Calculated properties

ZrTi2N (Cmmm), (021) surface by DFT (r2SCAN) → surface energy 2.26 J/m²
Sb2AsS2(2 0 -1) surface (C2/m, No. 12) by r2SCAN+rVV10 → surface energy 0.27 J/m²
tetraarsenic tetrasulfide(2 0 -1) surface (C2/c, No. 15) by r2SCAN+rVV10 → surface energy 0.19 J/m²
InAuTe2 (I-42m, No. 121) by r2SCAN+rVV10 → bulk modulus 23 GPa
SnAu2Ag3(10-11) surface (R32, No. 155) by DFT (r2SCAN) → surface energy 0.74 J/m²
Ni3CuO6(1 2 0) surface (Cmmm, No. 65) by DFT (r2SCAN) (remark: perhaps lowered by a distortion) → surface energy 1.54 J/m²
cordylite (NaBaCe2C4O12F) by r2SCAN+U → highest vibration at Γ, without the longitudinal shift 1491 cm⁻¹, share of the strongest infrared line in the strength of all 55 %, strength of the strongest infrared line 8570 km/mol per formula unit, strength per volume of all the infrared lines 60.20 km/mol per Å³, frequency of the strongest infrared line 1413 cm⁻¹
BeB2C2 (Pmmn), temperature: 300, mass of: Be, mass: 24.0 by Boltzmann equation in r2SCAN, with Be's mass set to 24 → mean lattice thermal conductivity at 300 K by the Boltzmann equation in r2SCAN, with one element's mass changed 56.58 W/(m K), lattice thermal conductivity in its best direction at 300 K by the Boltzmann equation in r2SCAN, with one element's mass changed 73.80 W/(m K), lattice thermal conductivity in its worst direction at 300 K by the Boltzmann equation in r2SCAN, with one element's mass changed 33.03 W/(m K), ratio of the best direction's lattice thermal conductivity to the worst's at 300 K by the Boltzmann equation in r2SCAN, with one element's mass changed 2.23, mean lattice thermal conductivity with one isotope of each element at 300 K by the Boltzmann equation in r2SCAN, with one element's mass changed 61.63 W/(m K), mean width of the phonons, as a share of their frequency, at 300 K by the Boltzmann equation in r2SCAN, with one element's mass changed 0.60 %